Calculated properties

## AlFeRuTa [F4̄3m, No. 216], (110) face, film thickness 4.2 Å
DFT-PBEsol results
remark: doubtful
work function: 4.57 eV

## ordered Hf₀.₈Zr₀.₂C [I4/mmm, No. 139], (110) face, film thickness 4.6 Å
DFT-r2SCAN results
average nearest-neighbour interatomic distance: 2.202 Å
vertical distance between the film's topmost and bottommost nuclei: 2.245 Å
shortest interatomic distance d_min: 2.189 Å